Calculated properties

## Li<sub>2</sub>CdSiTe<sub>4</sub> (space group C2/m, monoclinic)
HSE06+D3 results
enthalpy of formation: -0.49 eV atom⁻¹

## GdCu8Mg3Si4PTe3Se12 (space group Pm)
r²SCAN results
enthalpy of formation: -0.58 eV atom⁻¹

## Pr2ThS5 (space group Pnma)
r2SCAN+rVV10 results
enthalpy of formation: -2.40 eV atom⁻¹

## VNi<sub>4</sub>Cu<sub>2</sub>Pb (space group I-4m2, tetragonal)
r²SCAN results
enthalpy of formation: -0.05 eV atom⁻¹

## FeOF (space group Pnma, orthorhombic)
r2SCAN+U results
enthalpy of formation: -2.10 eV atom⁻¹

## Zr<sub>7</sub>VFeNi<sub>7</sub>As<sub>8</sub> (space group Pm, monoclinic)
PBEsol results
enthalpy of formation: -0.88 eV atom⁻¹

## Ag<sub>4</sub>HgGe<sub>2</sub>S<sub>7</sub> (space group Cc, monoclinic)
r²SCAN results
enthalpy of formation: -0.30 eV atom⁻¹

## Ta4Al4Si2C9 (space group P-3m1)
r²SCAN results
enthalpy of formation: -0.37 eV atom⁻¹

## KSr<sub>2</sub>Ni<sub>2</sub>Ir<sub>4</sub>Ge<sub>2</sub>Si<sub>2</sub>As<sub>2</sub> (space group I4/mmm, tetragonal)
r²SCAN results
enthalpy of formation: -0.67 eV atom⁻¹

## HfNiAs (space group P-6m2, hexagonal), ISPIN = 1
r²SCAN results
enthalpy of formation: -0.86 eV atom⁻¹

## V<sub>3</sub>Pt<sub>4</sub> (space group Amm2, orthorhombic)
r²SCAN results
enthalpy of formation: -0.53 eV atom⁻¹

## Co<sub>6</sub>GeSi (space group Pmmn, orthorhombic)
r²SCAN results
enthalpy of formation: -0.13 eV atom⁻¹

## tetragonal SrLa₂AlThN₃ (space group I4mm)
r²SCAN results
enthalpy of formation: -1.24 eV atom⁻¹

## Nb<sub>3</sub>Al<sub>2</sub>C<sub>2</sub> (space group P-6m2, hexagonal)
r²SCAN results
enthalpy of formation: -0.45 eV atom⁻¹

## HgScO<sub>2</sub> (space group C2/m, monoclinic)
HSE06 results
enthalpy of formation: -2.40 eV atom⁻¹

## MgAu<sub>2</sub>P<sub>2</sub>S<sub>6</sub> (space group C2, monoclinic)
r2SCANh results
enthalpy of formation: -0.51 eV atom⁻¹

## Zn5Al18O32 (space group R3m)
HSE06 results
enthalpy of formation: -2.86 eV atom⁻¹

## ScRhO3 (space group R3c)
HSE06 results
enthalpy of formation: -2.31 eV atom⁻¹

## ZnP<sub>2</sub>O<sub>6</sub>N<sub>2</sub>H<sub>6</sub> (space group P-3, trigonal)
r2SCAN+D4 results
enthalpy of formation: -1.38 eV atom⁻¹

## HfCoSi (space group Pnma, orthorhombic)
r²SCAN results
enthalpy of formation: -0.81 eV atom⁻¹

## YCoC (space group P4<sub>2</sub>/mmc, tetragonal)
r²SCAN results
enthalpy of formation: -0.37 eV atom⁻¹

## PbHfTi<sub>2</sub>O<sub>8</sub> (space group C2/c, monoclinic)
r2SCAN+rVV10 results
enthalpy of formation: -2.90 eV atom⁻¹

## Ni<sub>17</sub>Rh<sub>2</sub>O<sub>20</sub> (space group P-1, triclinic)
r²SCAN results
enthalpy of formation: -1.10 eV atom⁻¹

## Hf2B2O7 (space group Pnma)
HSE06 results
enthalpy of formation: -3.12 eV atom⁻¹